Computed values

At the HSE06 on r2SCAN geometries level, an O atom (bonded to 2 In and 2 Ga; 2.57 Å from the defect) at an O vacancy holding one H (charge -1; as H on metal; the missing O was bonded to 1 In, 2 Ga and 1 Zn; nearest metals Ga at 1.8 Å, Ga at 2.2 Å, In at 2.5 Å, Ga at 3.0 Å and Zn at 3.2 Å) in amorphous In-Ga-Zn-O (In:Ga:Zn = 3:2:1) (remark: such values missed their lab check; a learned potential made the glass; it may ionize in a larger cell; metals trap two of the electrons, and in HSE06 such forms are almost never as stable as charge +1; includes a lasting rearrangement of the glass) shows a ¹⁷O QCC (C_Q) of 3.55 MHz.
At the LAK on r2SCAN geometries level, an O atom (bonded to 3 Ga; 3.12 Å from the defect) at an O vacancy (charge 0; the missing O was bonded to 1 In and 3 Ga; nearest metals Ga at 1.5 Å, Ga at 2.0 Å, Ga at 2.4 Å, In at 2.5 Å and Ga at 3.2 Å) in amorphous In-Ga-Zn-O (In:Ga:Zn = 1:4:1) (remark: such values missed their lab check; a learned potential made the glass) shows a ¹⁷O QCC (C_Q) of 4.31 MHz.
According to LAK on r2SCAN geometries, an O atom (bonded to 1 In and 3 Zn; to 2 In and 3 Zn without the defect; 3.71 Å from the defect) at interstitial H (charge -1; as H on metal; nearest metals In at 1.8 Å, Zn at 2.2 Å, Zn at 2.5 Å, In at 2.7 Å and In at 3.0 Å) in a-In-Zn-O (cation ratio In:Zn = 2:1) (remark: such values missed their lab check; a learned potential made the glass; usually not the lowest form at this charge; includes a lasting rearrangement of the glass) has a ¹⁷O QCC (C_Q) of 1.59 MHz.